Computed values

Mo5 Ti2 in I4/mmm by DFT-r2SCAN → C33 332.6 GPa, C44 67.57 GPa, Poisson's ratio νH in the Hill approximation 0.324, longitudinal wave speed cL in a polycrystal 6.103 km/s, polycrystalline shear wave velocity 3.116 km/s, elastic Debye temperature θD 415.7 K
Cu3S2Se in R3m by DFT-PBEsol → C33 150.8 GPa, C44 16.95 GPa, Poisson's ratio νH in the Hill approximation 0.416, longitudinal wave speed cL in a polycrystal 4.623 km/s, polycrystalline shear wave velocity 1.756 km/s, elastic Debye temperature θD 227.6 K
Co3 Sc4 in R-3m by DFT-PBEsol → C33 132.2 GPa, C44 59.17 GPa, Poisson's ratio νH in the Hill approximation 0.328, longitudinal wave speed cL in a polycrystal 5.503 km/s, polycrystalline shear wave velocity 2.786 km/s, elastic Debye temperature θD 366.6 K
In2 Mo1 O6 in I-42m by DFT (LDA) → C33 247.4 GPa, C44 41.77 GPa, Poisson's ratio νH in the Hill approximation 0.368, longitudinal wave speed cL in a polycrystal 5.992 km/s, polycrystalline shear wave velocity 2.739 km/s, elastic Debye temperature θD 394.0 K
Lu1 Ni2 O6 Ta1 in R3 by DFT-r2SCAN → C33 252.8 GPa, C44 83.68 GPa, largest on-site spin moment 1.627 μB, Poisson's ratio νH in the Hill approximation 0.317, longitudinal wave speed cL in a polycrystal 5.756 km/s, polycrystalline shear wave velocity 2.980 km/s
Ag6 Pd1 in R-3 by DFT-r2SCAN → C33 177.9 GPa, C44 27.70 GPa, Poisson's ratio νH in the Hill approximation 0.370, longitudinal wave speed cL in a polycrystal 3.836 km/s, polycrystalline shear wave velocity 1.740 km/s, elastic Debye temperature θD 227.8 K
Ba2 Cu3 Ga4 Pd1 in P-4m2 by DFT-PBEsol → C33 72.36 GPa, C44 13.30 GPa, Poisson's ratio νH in the Hill approximation 0.388, longitudinal wave speed cL in a polycrystal 3.357 km/s, polycrystalline shear wave velocity 1.437 km/s, elastic Debye temperature θD 178.2 K
NbNi7 in P-6m2 by DFT-PBEsol → C33 406.3 GPa, C44 70.06 GPa, Poisson's ratio νH in the Hill approximation 0.333, longitudinal wave speed cL in a polycrystal 6.073 km/s, polycrystalline shear wave velocity 3.037 km/s, elastic Debye temperature θD 454.1 K
Zr2CoPtCu2Sn2 in P-4m2 by DFT-PBEsol → C33 182.5 GPa, C44 64.13 GPa, Poisson's ratio νH in the Hill approximation 0.386, longitudinal wave speed cL in a polycrystal 4.545 km/s, polycrystalline shear wave velocity 1.957 km/s, elastic Debye temperature θD 260.2 K
ZnAl4As4Te in R3m, on the lattice of ZnAl4As4Se by DFT-PBEsol → C33 143.4 GPa, C44 31.18 GPa, Poisson's ratio νH in the Hill approximation 0.307, longitudinal wave speed cL in a polycrystal 5.415 km/s, polycrystalline shear wave velocity 2.856 km/s, elastic Debye temperature θD 335.4 K
Au3 Cu4 Rh1 in I4/mmm by DFT-HSE06 → C33 156.2 GPa, C44 82.16 GPa, Poisson's ratio νH in the Hill approximation 0.374, longitudinal wave speed cL in a polycrystal 3.865 km/s, polycrystalline shear wave velocity 1.735 km/s, elastic Debye temperature θD 240.4 K
TaSn4S6Se4 in P3m1 by rVV10 → C33 36.65 GPa, C44 9.97 GPa, Poisson's ratio νH in the Hill approximation 0.268